{"compound": "YFBr2", "system": "Te substituting for Br in a sheet, 1 in 18", "method": "HSEsol", "calculated widest gap near the Fermi level [eV]": 1.935, "calculated gap between filled and empty levels [eV]": 1.935, "net spin moment of the cell [μB]": 1, "largest spin moment on one atom [μB]": 0.600}
{"compound": "TaPd", "space_group": "No. 129", "system": "Ga-for-Pd substitution (GaPd), substitution level 1/16", "method": "HSE", "remark": "doubtful: it includes the strain energy of another functional's geometry", "substitution energy [eV]": 0.67}
{"compound": "Zr6Al2P", "space_group": "P-62m", "method": "HSE", "calculated band gap [eV]": 0.00}
{"compound": "Mg3RhAl3Si2", "space_group": "No. 157", "system": "neutral Rh antisite on the Si site (RhSi), 54-atom simulation cell", "method": "GGA-PBEsol", "remark": "doubtful", "density of states within about 0.4 eV of the Fermi level [states/eV per atom]": 0.322}